When bond scission in adsorbed SiHCl yielding SiH* + Cl* on the Ni/Si termination of NiSi(010) (Miller indices for b < a < c) is calculated with RPBE//rev-vdW-DF2 (remark: the saddle is mainly another motion than the bond's breaking), the activation barrier relative to the adsorbed reactant is 0.49 eV.